DFT results

With PBEsol, we obtain for tetragonal AgCdCuS4Sn [I-4] a formation energy per atom of -0.38 eV per atom.
Calculations on monoclinic K2Rh2S3Se [Cm] with HSE06 yield a formation energy per atom of -0.95 eV per atom.